DFT results

Task: estimate the DFT (r2SCAN) result for NaLuTe2 [R-3m, #166].
Answer: electron effective mass m* 0.44 m₀